HSE06 on r2SCAN geometries run on amorphous InGaZnO_x (In/Ga/Zn molar ratio 2/2/1), O atom (bonded to 1 In, 1 Ga and 2 Zn at 1.88 to 2.25 Å), pristine structure from quench run 2 (remark: such values missed their lab check; a learned potential made the glass) finished: quadrupole coupling C_Q of ¹⁷O = -2.01 MHz